First-principles data

r²SCAN on r²SCAN+rVV10 geometries gives the reaction Ti-O + H2S → Ti-SH + H-O of one molecule with one Ti-O bond in TiO$_2$ with an amorphous structure (one typical bond, r = 2.17 Å, θ(Ti–O–Ti) = 102°/112° to it, nearest neighbors of attacked Ti: 6 O, of leaving O: 3 Ti) (remark: the same calculation in r2SCAN+rVV10 missed its lab check on reaction energies; a learned potential made the glass; other bonds change too; the search is unsure in glasses with a metal; the attacked bond doesn't fully break; includes a lasting rearrangement of the glass) a reaction energy (from the free gas and the empty glass, negative if favourable) of 2.46 eV. r²SCAN+rVV10 gives the band of the N-H stretch of weakly hydrogen-bonded NH2 bonded to Hf and Si (the higher in wavenumber of 2 such; one mode per cell) at the reacting site after the step N-H* + Hf(NEtMe)4 → N-Hf(NEtMe)3* + HNEtMe on α-cristobalite SiO$_2$(101) with a surface NH$_2$ density of 4.9 nm⁻² (lateral cell size 1.6 nm²) (remark: such values missed their lab check in r2SCAN+rVV10; one of several forms of this termination; the product may have lower forms; rough for a hydrogen-bonded group) an anharmonic wavenumber (Morse estimate) of 3286 cm-1. optB88-vdW//rev-vdW-DF2 gives the reaction SiHCl3* → SiHCl2* + Cl* on Si-terminated NbSi2(10-12) precovered with 3.9 N(CH3)2 per nm² (1.53 nm² cell) (remark: the same calculation in rev-vdW-DF2 missed its lab check on clean surfaces' barriers; the barrier may be too low, as DFT didn't follow the whole path) an activation barrier from the adsorbed reactant of 1.33 eV and an energy of the transition state relative to the gas-phase reactant of 0.78 eV. harmonic transition-state theory on RPBE//rev-vdW-DF2 gives the reaction Cu(CH3CH(CH2)CH3)* + H* → Cu* + CH3CH(CH3)CH3* on Al/Cu-terminated η2-CuAl(001) (axes b < c < a) (remark: a lower minimum lies just before the saddle) a log10 of the forward rate constant in s⁻¹ (200 °C, per site at unit coverages) of 2.9, a log10 of the forward rate constant in s⁻¹ (300 °C, per site at unit coverages) of 4.7 and a log10 of the forward rate constant in s⁻¹ (400 °C, per site at unit coverages) of 6.0.